Simulation summary

GGA-PBEsol gives Al substituting for C (site 1 of 3) in GeSi12C3 [Cm] (1 in 6) a lattice parameter a of 24.30 Å, a b-axis lattice constant of 3.502 Å, a lattice parameter c of 6.224 Å, an average bond length at the dopant site (4 nearest neighbors) of 2.540 Å and a change in cell volume per atom of 1.134 %.
r²SCAN gives Ti2Si [I4/mcm] a lattice parameter a of 6.135 Å, a lattice parameter c of 4.917 Å, a density of 4.444 g/cc, a mean nearest-neighbour distance of 2.573 Å and a minimum distance between any two atoms of 2.459 Å.
GGA-PBEsol gives Sc substituting for Gd in GdTaO4 [P2/c] (1 in 4) a lattice parameter a of 5.087 Å, a b-axis lattice constant of 5.491 Å, a lattice parameter c of 5.262 Å, an average bond length at the dopant site (8 nearest neighbors) of 2.327 Å and a change in cell volume per atom of -2.052 %.
r²SCAN gives germanium incorporated on the silicon sublattice (Ge_Si) (site 4 of 4) in PtSi4P4 [P1] (1 in 16) a lattice parameter a of 5.113 Å, a b-axis lattice constant of 5.942 Å, a lattice parameter c of 6.166 Å, an average bond length at the dopant site (4 nearest neighbors) of 2.373 Å and a change in cell volume per atom of 0.581 %.
r²SCAN predicts that platinum incorporated on the rhodium sublattice (Pt_Rh) in RhZn7 [Fm-3m] (1 in 4) has a lattice parameter a of 7.610 Å, an average bond length at the dopant site (12 nearest neighbors) of 2.706 Å and a change in cell volume per atom of 0.477 %.
r²SCAN predicts that selenium incorporated on the arsenic sublattice (Se_As) in chalcopyrite cadmium silicon arsenide (1 in 16) has a lattice parameter a of 5.920 Å, a lattice parameter c of 11.03 Å, an average bond length at the dopant site (4 nearest neighbors) of 2.615 Å and a change in cell volume per atom of 0.884 %.
HSE gives germanium incorporated on the phosphorus sublattice (Ge_P) (site 1 of 2) in MgSb2P2O10 [P1] (1 in 6) a lattice parameter a of 5.494 Å, a b-axis lattice constant of 5.486 Å, a lattice parameter c of 7.676 Å, an average bond length at the dopant site (4 nearest neighbors) of 1.753 Å and a change in cell volume per atom of -3.226 %.
r²SCAN predicts that selenium incorporated on the nitrogen sublattice (Se_N) in Ti4N2AsSb [P-6m2] (1 in 8) has a lattice parameter a of 3.297 Å, a lattice parameter c of 12.15 Å, an average bond length at the dopant site (6 nearest neighbors) of 2.430 Å and a change in cell volume per atom of 4.305 %.
r²SCAN predicts that TiNb2Ge2 [P4/mbm] has a lattice parameter a of 6.781 Å, a lattice parameter c of 3.567 Å, a density of 7.673 g/cc, a mean nearest-neighbour distance of 2.590 Å and a minimum distance between any two atoms of 2.548 Å.
r²SCAN gives hydrogen incorporated on the oxygen sublattice (H_O) in 3R-ScAgO2 (1 in 26) a lattice parameter a of 3.206 Å, a lattice parameter c of 18.68 Å, an average bond length at the dopant site (4 nearest neighbors) of 2.196 Å and a change in cell volume per atom of 0.544 %.
r²SCAN predicts that TiCu7Al5 [C2] has a lattice parameter a of 9.698 Å, a b-axis lattice constant of 8.435 Å and a lattice parameter c of 4.871 Å.
HSE gives MgCd2S2Se [Cm] a lattice parameter a of 15.38 Å, a b-axis lattice constant of 4.178 Å and a lattice parameter c of 9.931 Å.
r²SCAN gives Y2FeZnC [P4/mmm] a lattice parameter a of 4.957 Å and a lattice parameter c of 3.634 Å.
r²SCAN gives tantalum incorporated on the cadmium sublattice (Ta_Cd) in Ag2CdSiS4 [Pmn2_1] (1 in 4) a lattice parameter a of 7.559 Å, a b-axis lattice constant of 7.105 Å, a lattice parameter c of 6.515 Å, an average bond length at the dopant site (4 nearest neighbors) of 2.378 Å and a change in cell volume per atom of -1.712 %.
GGA-PBEsol gives nickel incorporated on the copper sublattice (Ni_Cu) (8-fold site) in Ca2MgCu3Sn4 [C222] (1 in 9) a lattice parameter a of 6.131 Å, a b-axis lattice constant of 6.151 Å, a lattice parameter c of 11.42 Å, an average bond length at the dopant site (8 nearest neighbors) of 2.854 Å and a change in cell volume per atom of -0.527 %.
r²SCAN gives cadmium incorporated on the bismuth sublattice (Cd_Bi) (next to 1 Bi and 3 Pd) in PtPd3Bi8 [R-3] (1 in 16) a lattice parameter a of 9.550 Å, a lattice parameter c of 11.73 Å, an average bond length at the dopant site (4 nearest neighbors) of 2.851 Å and a change in cell volume per atom of -0.605 %.
r²SCAN gives molybdenum at a substitutional site (Mo_Ag) in hcp silver [P6_3/mmc] (1 in 36) a lattice parameter a of 2.909 Å, a lattice parameter c of 4.748 Å, an average bond length at the dopant site (12 nearest neighbors) of 2.917 Å and a change in cell volume per atom of 0.287 %.
r²SCAN predicts that germanium incorporated on the gallium sublattice (Ge_Ga) (site 3 of 5) in Ga5Al2P3Sb4 [Cm] (1 in 15) has a lattice parameter a of 7.182 Å, a b-axis lattice constant of 4.143 Å, a lattice parameter c of 23.89 Å, an average bond length at the dopant site (4 nearest neighbors) of 2.652 Å and a change in cell volume per atom of 0.462 %.
GGA-PBEsol predicts that a (001)-cut slab of ordered Ba0.75Sr0.25 (about 14 Å thick ({110} on the underlying cubic axes)) has a lattice parameter a of 9.618 Å, a b-axis lattice constant of 13.67 Å, a mean nearest-neighbour distance of 4.114 Å and a height difference Δz between the highest and lowest atoms of 10.23 Å.
GGA-PBEsol predicts that a (100)-cut slab of Ba2In3Bi2 (about 12 Å thick (on the ordered crystal's own axes)) has a lattice parameter a of 5.276 Å, a b-axis lattice constant of 7.550 Å, a mean nearest-neighbour distance of 3.167 Å and a height difference Δz between the highest and lowest atoms of 9.580 Å.
r²SCAN predicts that copper incorporated on the palladium sublattice (Cu_Pd) (next to 4 In, 6 Pd and 4 Zn) in Pd3ZnIn2 [P4/mmm] (1 in 12) has a lattice parameter a of 3.162 Å, a lattice parameter c of 9.720 Å, an average bond length at the dopant site (14 nearest neighbors) of 2.913 Å and a change in cell volume per atom of -0.479 %.
r²SCAN predicts that Cu substituting for Pt in La3Pt2Zn4 [C2/m] (1 in 6) has a lattice parameter a of 11.15 Å, a b-axis lattice constant of 4.443 Å, a lattice parameter c of 8.625 Å, an average bond length at the dopant site (3 nearest neighbors) of 2.519 Å and a change in cell volume per atom of -0.235 %.
rVV10 predicts that Se substituting for S (next to 1 Cr and 2 Sb) in Sb2CrS6 [P-1] (1 in 24) has a lattice parameter a of 3.673 Å, a b-axis lattice constant of 7.244 Å, a lattice parameter c of 8.014 Å, an average bond length at the dopant site (3 nearest neighbors) of 2.675 Å and a change in cell volume per atom of 0.584 %.
r²SCAN predicts that copper incorporated on the zinc sublattice (Cu_Zn) (14-fold site) in Ir4Zn3Si [I4/mmm] (1 in 12) has a lattice parameter a of 4.201 Å, a lattice parameter c of 12.00 Å, an average bond length at the dopant site (14 nearest neighbors) of 2.766 Å and a change in cell volume per atom of -0.290 %.
GGA-PBEsol gives CmAs [Fm-3m] a lattice parameter a of 5.819 Å, a density of 10.85 g/cc, a mean nearest-neighbour distance of 2.910 Å and a minimum distance between any two atoms of 2.910 Å.
r²SCAN predicts that niobium incorporated on the vanadium sublattice (Nb_V) in paramontroseite vanadium dioxide (1 in 8) has a lattice parameter a of 9.356 Å, a b-axis lattice constant of 2.883 Å, a lattice parameter c of 4.841 Å, an average bond length at the dopant site (6 nearest neighbors) of 1.997 Å and a change in cell volume per atom of 3.116 %.
r²SCAN gives Ge2C [P2_1] a lattice parameter a of 3.453 Å, a b-axis lattice constant of 5.780 Å and a lattice parameter c of 9.345 Å.
r²SCAN gives Ca2Ir4ZnP3 [P-4m2] a lattice parameter a of 4.069 Å and a lattice parameter c of 9.819 Å.
r²SCAN predicts that ordered Sn0.25Ge0.5625Si0.1875 [P1] has a lattice parameter a of 4.122 Å, a b-axis lattice constant of 7.155 Å and a lattice parameter c of 14.17 Å.
r²SCAN predicts that CdZn2O3 [Pm] has a lattice parameter a of 5.787 Å, a b-axis lattice constant of 3.315 Å, a lattice parameter c of 8.215 Å and a conventional unit-cell parameter β of 90.33 degrees.
r²SCAN gives CaNi6As4 [P-6m2] a lattice parameter a of 6.835 Å and a lattice parameter c of 3.717 Å.
r²SCAN gives Sr3PbTe4 [P4/mmm] a lattice parameter a of 4.710 Å and a lattice parameter c of 13.36 Å.